Simulation summary

Calculations on CdCl2 (P-3m1) with TPSS (remark: doubtful: it includes the strain energy of another functional's geometry) yield a total-energy difference E − E_R-3m of 2.01 meV per atom.
Calculations on Ge4SiSn (No. 156) (-2.25% (11-20) biaxial strain, out-of-plane dimension fixed) with DFT-PBE yield a min. optical phonon freq. at Γ (imag. as negative) of 41.82 cm^-1.